Computed values

Formula, Space group, System, Functional, Work function φ [eV]
Ag-Au-Al compound Ag₂Au₈Al, C2/m, (51-1) facet, RPBE, 4.81
Al4 Ge3 Si4 W6(001) slab, I4/mmm, -, DFT-r2SCAN, 4.71
Cu4Se5S, Pmmn, (100) surface, DFT-r2SCAN, 5.38
palladium ruthenium telluride (PdRuTe₄), P2₁/c, (001) facet, r2SCAN+rVV10, 4.63
YHfIr2, Fm-3m, (110) surface, DFT-r2SCAN, 3.73
Sc4 Si3 Te1(010) slab, Cmcm, -, r2SCAN+rVV10, 3.90
strontium ruthenium oxide (SrRu₂O₄), P2₁/m, (101) facet, DFT-r2SCAN, 3.92
Fe-Co compound Fe₂Co, P-3m1, (10-12) facet, DFT-r2SCAN, 4.32
ZrTe₂ (zirconium ditelluride), P-3m1, (0001) facet, vdW-DF-cx, 4.99
ScGe₂ (scandium digermanide), Cmcm, (131) facet, DFT-r2SCAN, 4.05
Sc-Ti-Mo-Tc compound ScTi₂Mo₂Tc₂, R-3m, (10-14) facet, DFT-r2SCAN, 3.90
C1 La3 Sb1(021) slab, Cmmm, -, DFT-r2SCAN, 2.69
La2Rh4Pb3, Cmce, (111) surface, r2SCAN+rVV10, 3.18
Sb4 Te1(0001) slab, P-3m1, -, r2SCAN+D4, 5.26
Nd-Ni-Bi compound Nd₅NiBi₂, Pbam, (201) facet, DFT-r2SCAN, 3.00
yttrium iodide (YI₂), P-3m1, (0001) facet, r2SCAN+rVV10, 3.22
La6Rh5, P-31m, (11-20) surface, DFT-r2SCAN, 2.20
Pd-Bi compound Pd₄Bi, R-3m, (0001) facet, DFT-r2SCAN, 4.63
Fe-Ir-Al compound Fe₂IrAl₂, I4/mmm, (103) facet, DFT-r2SCAN, 4.35
Ti-Pd compound TiPd₃, P6₃/mmc, (10-10) facet, DFT-r2SCAN, 4.85
vanadium oxide (V₃O), C2/m, (40-1) facet, DFT-PBEsol, 3.74
ZrNiGe, Pnma, "(101) surface, no spin", DFT-r2SCAN, 3.51
N8 O2 Ti9(71-1) slab, C2/m, -, DFT-r2SCAN, 2.96
Co2SiP, P21/c, "(011) surface, no spin", DFT-r2SCAN, 5.20